Calculated properties

TaN in P-6m2, WC-type structure, in shear on (10-10) along [0001], other stresses relaxed by r2SCAN meta-GGA => strain normal to the shear plane at 15.4% shear strain 2.2 %, strain normal to the shear plane at 17.5% shear strain 2.7 %, strain normal to the shear plane at 21% shear strain 3.5 %
Ru in P63/mmc, in shear on (10-10) along [-12-10], other stresses relaxed by r2SCAN meta-GGA (remark: past the first instability in r2SCAN) => strain normal to the shear plane at 14% shear strain 2.3 %, strain normal to the shear plane at 17.5% shear strain 3.6 %, strain normal to the shear plane at 19.2% shear strain 4.3 %, strain normal to the shear plane at 21% shear strain 5.2 %
HfO2 (hafnium(IV) oxide) in P2_1/c, baddeleyite type, a < b < c, β = 100°, shear plane (011), shear direction [100], all other σ_ij = 0 by r2SCAN meta-GGA => strain normal to the shear plane at 11.8% shear strain 1.2 %
ZnO (zinc monoxide) in P6_3mc, wurtzite, (11-22)[-1-123] shear, all other stress components relaxed by r2SCAN meta-GGA => strain normal to the shear plane at 1.4% shear strain 0.1 %, strain normal to the shear plane at 3.5% shear strain 0.2 %, strain normal to the shear plane at 7% shear strain 0.5 %, strain normal to the shear plane at 10.5% shear strain 1.0 %, strain normal to the shear plane at 14% shear strain 1.6 %, strain normal to the shear plane at 17.5% shear strain 2.2 %
Cu (copper) in Fm-3m, pure shear stress on the (001) plane in the [110] direction by r2SCAN meta-GGA => strain normal to the shear plane at 1.4% shear strain 0.1 %, strain normal to the shear plane at 3.5% shear strain 0.4 %, strain normal to the shear plane at 7% shear strain 1.5 %, strain normal to the shear plane at 10.5% shear strain 2.9 %, strain normal to the shear plane at 14% shear strain 4.5 %
Ge (germanium) in Fd-3m, sheared along [11-2] on (111) with all other stress components relaxed to a constant 2 GPa hydrostatic tension, stress and strain in excess of their hydrostatic values by r2SCAN meta-GGA => strain normal to the shear plane at 21% shear strain 0.5 %, strain normal to the shear plane at 24.5% shear strain 0.6 %, strain normal to the shear plane at 28% shear strain 0.4 %, strain normal to the shear plane at 31.5% shear strain 0.2 %, strain normal to the shear plane at 35% shear strain 0.1 %, strain normal to the shear plane at 38.5% shear strain -0.1 %
LiTaO3 in R3c, LiNbO3-type structure, in shear on (0001) along [2-1-10], other stresses relaxed by r2SCAN meta-GGA => strain normal to the shear plane at 15.8% shear strain 2.2 %, strain normal to the shear plane at 17.5% shear strain 2.9 %
SiC (carborundum) in F-43m, pure shear stress on the (111) plane in the [-1-12] direction by r2SCAN meta-GGA => strain normal to the shear plane at 33.2% shear strain 5.0 %, strain normal to the shear plane at 35% shear strain 6.1 %
AlN (aluminium nitride) in P6_3mc, ordered substitutional alloy with Zn occupying 1/8 of the Al sites, wurtzite, charge-neutral Al7ZnN8 supercell, space group P3m1, (10-10)[-12-10] shear, other stress components relaxed by r2SCAN meta-GGA => strain normal to the shear plane at 1.4% shear strain 0.0 %, strain normal to the shear plane at 3.5% shear strain 0.2 %, strain normal to the shear plane at 7% shear strain 0.6 %, strain normal to the shear plane at 10.5% shear strain 1.0 %, strain normal to the shear plane at 14% shear strain 1.6 %, strain normal to the shear plane at 17.5% shear strain 2.1 %
CoSi2 in Fm-3m, fluorite-type structure, in biaxial tension in (100), equal strains in the plane, free along its normal by r2SCAN meta-GGA => out-of-plane strain at 0.8% biaxial strain -0.9 %, out-of-plane strain at 2% biaxial strain -2.2 %, out-of-plane strain at 4% biaxial strain -4.0 %, out-of-plane strain at 6% biaxial strain -5.5 %, out-of-plane strain at 8% biaxial strain -6.7 %, out-of-plane strain at 10% biaxial strain -7.7 %
GaAs (gallium monoarsenide) in F-43m, ordered substitutional alloy with B occupying 1/8 of the Ga sites, cell formula Ga7BAs8, SG F-43m, charge 0, shear plane (111), shear direction [11-2], other σ_ij = 0 by r2SCAN meta-GGA => strain normal to the shear plane at 21% shear strain 0.2 %, strain normal to the shear plane at 24.5% shear strain 0.2 %, strain normal to the shear plane at 28% shear strain 0.0 %, strain normal to the shear plane at 31.5% shear strain -0.2 %, strain normal to the shear plane at 35% shear strain -0.5 %, strain normal to the shear plane at 38.5% shear strain -0.8 %
Al (aluminium) in Fm-3m, pure shear stress on the (110) plane in the [1-10] direction by r2SCAN meta-GGA (remark: past the first instability in r2SCAN) => strain normal to the shear plane at 20% shear strain -0.3 %, strain normal to the shear plane at 21% shear strain -0.5 %, strain normal to the shear plane at 21.9% shear strain -0.8 %, strain normal to the shear plane at 22.8% shear strain -1.2 %, strain normal to the shear plane at 24.5% shear strain -2.5 %